Computed values

transition-state theory on r2SCAN+rVV10 gives the reaction GeH2(g) + Cl* → GeH2Cl* (insertion in a surface bond) at a surface Ge atom next to Ge on Cl-covered Si(001)-2×1 (2.36 nm² cell) (remark: not checked against measurements; a barrierless path may exist) a lg(r/s⁻¹) per free surface site, gas → TS, 1 Torr, 600 °C of 4.0, a lg(r/s⁻¹) per free surface site, gas → TS, 1 Torr, 800 °C of 3.6 and a lg(r/s⁻¹) per free surface site, gas → TS, 1 Torr, 1000 °C of 3.4. transition-state theory on r2SCAN+rVV10 predicts that the reaction Si3H8(g) → SiH(SiH3)2* + H* (dissociative adsorption) at two neighbouring rebonded atoms at a step's foot (bare Si and bare Si) on clean Si(001)-2×1 with rebonded SB steps (4.73 nm² cell) (remark: this method missed its lab check on barriers; other bonds change too; the steps were kept buckled, though a level form with spins is lower in some methods) has a lg(r/s⁻¹) per free surface site, gas → TS, 1 Torr, 600 °C of 4.5, a lg(r/s⁻¹) per free surface site, gas → TS, 1 Torr, 800 °C of 3.9, a lg(r/s⁻¹) per free surface site, gas → TS, 1 Torr, 1000 °C of 3.5, a lg(k/s⁻¹), adsorbed state → TS, at 400 °C of 11.7, a lg(k/s⁻¹), adsorbed state → TS, at 600 °C of 12.0 and a lg(k/s⁻¹), adsorbed state → TS, at 800 °C of 12.1.